Simulation summary

r²SCAN ΔSCF on r²SCAN+rVV10 geometries run on pristine (001) facet of C54-type TiSi2, Xe atom (bonded to Ti of the surface) of reacted XeF2 (split into Xe (on Ti) and 2 × F (on Ti)), surface coverage 0.64 nm⁻² (remark: not checked against measurements; the thin slab distorts; the surface is metastable, as it has a lower form; other products may be lower) finished: shift in Xe 3d5/2 core ionisation energy (binding energy plus adsorbate-free surface work function) relative to xenon attached to 2 F in XeF2 gas = -4.77 eV, initial-state (IS) shift of the Xe 3d5/2 core-electron binding energy from that of Xe attached to 2 F in gaseous XeF2, corrected by adding the adsorbate-free surface's work function = -2.66 eV, final-state (FS) term of the Xe 3d5/2 CLS (ref. Xe bound to 2 F in XeF2 gas, adsorbate-free surface WF added) = -2.11 eV
r²SCAN ΔSCF on r²SCAN+rVV10 geometries run on adsorbate-free Ru (0001) facet, Xe atom (bonded to Ru of the surface) of reacted XeF2 (split into Xe (on Ru) and 2 × F (on Ru)), surface coverage 0.99 nm⁻² (remark: not checked against measurements; other products may be lower) finished: shift in Xe 3d5/2 core ionisation energy (binding energy plus adsorbate-free surface work function) relative to xenon attached to 2 F in XeF2 gas = -4.44 eV, initial-state (IS) shift of the Xe 3d5/2 core-electron binding energy from that of Xe attached to 2 F in gaseous XeF2, corrected by adding the adsorbate-free surface's work function = -1.91 eV, final-state (FS) term of the Xe 3d5/2 CLS (ref. Xe bound to 2 F in XeF2 gas, adsorbate-free surface WF added) = -2.53 eV
HSE06 ΔSCF on r²SCAN+rVV10 geometries run on silicon (100) surface in the 2×1 reconstruction with one fluorine atom bonded to each dimer atom, Xe atom (no bond to the surface) of reacted XeF2 (split into Xe (with no bond to the surface) and 2 × F (on Si)), surface coverage 0.85 nm⁻² (remark: not checked against measurements; other products may be lower) finished: Xe 3d5/2 BE shift from Xe with 2 bonded F neighbors in XeF2 vapor = -4.26 eV